ordered Cd0.5Zn0.5S0.25Se0.75 (Amm2, #38) by r²SCAN → hole conductivity effective mass (directional harmonic mean) 0.288 m_e, maximum zone-centre vibrational frequency of the computational cell 271.4 cm-1
Ba1 F6 Pb2 (Immm, #71) by PBEsol (remark: doubtful) → hole conductivity effective mass (directional harmonic mean) 2.988 m_e
As2 B5 P1 Sb2 (Imm2, #44) by mBJ → hole conductivity effective mass (directional harmonic mean) 0.260 m_e
ordered Cs0.5Rb0.5CaBi (P4mm, #99) by TPSS (remark: doubtful) → hole conductivity effective mass (directional harmonic mean) 2.275 m_e
Cu2Sc2S3Te (C2) by vdW-DF3-opt2 → hole conductivity effective mass (directional harmonic mean) 0.300 m_e
Cd1 Cs1 Cu1 Se2 (Cmme, #67) by r²SCAN → hole conductivity effective mass (directional harmonic mean) 1.228 m_e
ordered Mg0.25Hg0.25Zn0.5S (I-42m, #121) by PBEsol → hole conductivity effective mass (directional harmonic mean) 0.390 m_e, Hill shear modulus 23.87 GPa, Hill-averaged Young's modulus 64.09 GPa, c11 84.15 GPa, c12 57.51 GPa
PbBe2ZnSe4 (Pm) by r²SCAN → hole conductivity effective mass (directional harmonic mean) 0.419 m_e
Cs1 I1 O6 Sr2 (R-3, #148) by rMGGAC (remark: doubtful) → hole conductivity effective mass (directional harmonic mean) 3.735 m_e
ordered In0.5Al1.5O3 (R-3, #148) by r²SCAN → hole conductivity effective mass (directional harmonic mean) 1.960 m_e
S2 Se1 Y2 (C2/m, #12) by TASK → hole conductivity effective mass (directional harmonic mean) 0.652 m_e
GaNbO4 (P2/c) by r²SCAN (remark: doubtful) → hole conductivity effective mass (directional harmonic mean) 2.127 m_e
Al1 Mg2 Nb1 O6 (Fm-3m, #225) by SOGGA (remark: doubtful) → hole conductivity effective mass (directional harmonic mean) 1.392 m_e
S6 Ti1 Zr2 (C2/m, #12) by LDA → hole conductivity effective mass (directional harmonic mean) 0.656 m_e
Li2InO2F (P-3m1) by TASK (remark: doubtful) → hole conductivity effective mass (directional harmonic mean) 1.361 m_e
Cu1 K5 O4 (C2/m, #12) by PBEsol+U+D3(BJ) (remark: doubtful) → hole conductivity effective mass (directional harmonic mean) 3.260 m_e
ordered AsSeBr0.75Cl0.25 (Cm, #8) by r²SCAN+D3(BJ) → hole conductivity effective mass (directional harmonic mean) 0.814 m_e
Cs2NaAlBrF5 (I4mm) by PBEsol (remark: doubtful) → hole conductivity effective mass (directional harmonic mean) 1.030 m_e
Ag1 S2 Sc1 (P-4m2, #115) by vdW-DF → hole conductivity effective mass (directional harmonic mean) 1.191 m_e
Cs1 S2 Sb1 (R-3m, #166) by vdW-DF-C09 → hole conductivity effective mass (directional harmonic mean) 0.598 m_e
K2 Li2 O4 Pb1 (C2/m, #12) by r²SCAN (remark: doubtful) → hole conductivity effective mass (directional harmonic mean) 2.915 m_e
As1 Ca4 Cs1 P2 (P4/mmm, #123) by r²SCAN+D3(BJ) → hole conductivity effective mass (directional harmonic mean) 0.545 m_e
ZnC4H4Se4 (C2, #5) by PBEsol (remark: doubtful) → hole conductivity effective mass (directional harmonic mean) 1.871 m_e
Y4SeS5 (Cm) by r²SCAN → hole conductivity effective mass (directional harmonic mean) 0.697 m_e, maximum zone-centre vibrational frequency of the computational cell 304.7 cm-1, ΔE_mix vs. C2/m Y2Se3 and C2/m Y2S3 -1.773 meV per atom
As1 Cd1 Sc1 Se1 (R3m, #160) by r²SCAN (remark: doubtful) → hole conductivity effective mass (directional harmonic mean) 1.731 m_e
Ba1 Cu2 Hf1 S4 (I222, #23) by PBEsol → hole conductivity effective mass (directional harmonic mean) 0.517 m_e
Al1 Li1 O4 Si1 (I-4, #82) by r²SCAN (remark: doubtful) → hole conductivity effective mass (directional harmonic mean) 5.636 m_e
BaTeWO6 (P3) by r²SCAN (remark: doubtful) → hole conductivity effective mass (directional harmonic mean) 8.650 m_e
Nb2 O8 Sc1 Y1 (I-4, #82) by r²SCAN+D3(BJ)-ATM (remark: doubtful) → hole conductivity effective mass (directional harmonic mean) 2.004 m_e
Ag1 I1 O2 Sr2 (R-3m, #166) by WC → hole conductivity effective mass (directional harmonic mean) 0.673 m_e
Zn4SSe2Te (I-42m) by r²SCAN+rVV10+SOC → hole conductivity effective mass (directional harmonic mean) 0.302 m_e
LiIrTe2 (R-3m) by r²SCAN+D3(BJ) → hole conductivity effective mass (directional harmonic mean) 0.564 m_e